DFT results

Ni₂BaAs₂ in No. 12, (0 0 1) surface plane, 7.8 Å film / DFT (PBE) (remark: doubtful: it includes the strain energy of another functional's geometry) / surface energy γ 0.54 J/m²
Sn₃Zn₂HgP₆ in No. 115, In atom occupying a Sn lattice site (In(Sn)) (site 2 of 2), 1 in 6 / HSE03 (remark: doubtful: a missing or small moment may come from starting with too little spin, or none) / total magnetization of the cell 0.002 Bohr magnetons / largest atomic spin magnetic moment 0.000 Bohr magnetons
Pb₂SnS₃ in No. 139, (1 1 0) surface plane, 11.9 Å film / r2SCAN meta-GGA (remark: doubtful: it includes the strain energy of another functional's geometry) / surface energy γ 0.11 J/m²
Zn5S3Se2 in R3m, (11-20) surface, 5.8 Å film / DFT (PBE) / theoretical electronic band gap 2.54 eV
ordered GaP₀.₂₅As₀.₅Sb₀.₂₅ in No. 156, Se atom occupying a P lattice site (Se(P)), 1 in 4 / SCAN (remark: doubtful: it includes the strain energy of another functional's geometry) / ΔE_sub 0.30 eV
sodium tetrathioantimonate in No. 217, (0 0 1) surface plane, 10.7 Å film / HSE06@PBE / theoretical electronic band gap 3.17 eV
Mg3F2Br4 in I4/mmm, S substituting for Br, 1 in 16 / DFT (PBEsol) / a-axis lattice constant 7.699 Å / lattice constant c 7.526 Å / ⟨d⟩ from the doped site to its 3 NNs 2.574 Å / volume change per atom -0.867 %
nickel monoselenide in No. 129 / PBE+D3(BJ) / average DOS within approximately ±0.2 eV of the Fermi level 1.067 states/eV per atom / Fermi velocity averaged over the Fermi surface 3.153 10⁵ m/s